derived from AMSET without the carriers' screening of phonons (r2SCAN's bands fitted to HSE06's, with spin-orbit coupling), and from the phonons' Boltzmann equation (r2SCAN+rVV10) predicts that Mg3Sb2 [P-3m1] has a peak p-type ZT at 600 K with the lattice thermal conductivity scaled from 300 K of 0.34.
derived from AMSET without the carriers' screening of phonons (r2SCAN's bands fitted to HSE06's, with spin-orbit coupling), and from the phonons' Boltzmann equation (r2SCAN+rVV10) predicts that Na<sub>2</sub>MgSi [P6<sub>3</sub>/mmc] (temperature: 300) has a peak p-type ZT at 600 K with the lattice thermal conductivity scaled from 300 K of 1.16.
derived from AMSET without the carriers' screening of phonons (r2SCAN's bands fitted to HSE06's, with spin-orbit coupling), and from the phonons' Boltzmann equation (r2SCAN) predicts that Ag<sub>2</sub>HgSiTe<sub>4</sub> [Pc] has a peak p-type ZT at 600 K with the lattice thermal conductivity scaled from 300 K of 1.08.
derived from AMSET without the carriers' screening of phonons (r2SCAN's bands fitted to HSE06's, with spin-orbit coupling), and from the phonons' Boltzmann equation (r2SCAN+rVV10) predicts that ordered Mg<sub>0.375</sub>Cd<sub>0.625</sub>Se<sub>2</sub> [R-3] (temperature: 600, bands: hse06, carriers: holes, doping: 19) has a peak p-type ZT at 600 K with the lattice thermal conductivity scaled from 300 K of 0.83.